Q: What does DFT-PBEsol give for InGaO3 (P61) (-2% uniaxial strain along [0001])?
A: The m_e* is 0.32 m_0.

Task: estimate the r²SCAN+D3(BJ) result for Au2Bi2O2SSe (#99).
Answer: m_e* 0.26 m_0

Q: What does DFT-PBEsol give for ScGa2N3 (#38)?
A: The m_e* is 0.14 m_0.

Task: estimate the hybrid DFT (HSE06) result for CsHg2InTe4 (#23).
Answer: m_e* 0.27 m_0

Q: What does HSE06+D3 give for C16H48Ge4Al2P2 (P-1) (remark: doubtful)?
A: The m_e* is 3.79 m_0.

Task: estimate the DFT-PBEsol result for LaGeTaO6 (#102) (remark: doubtful).
Answer: m_e* 1.34 m_0

Q: What does M06-SX give for MgCd3SeTe3 (#156)?
A: The m_e* is 0.13 m_0.

Task: estimate the DFT-PBEsol result for AgSbS2 (Pnma) (remark: doubtful).
Answer: m_e* 0.33 m_0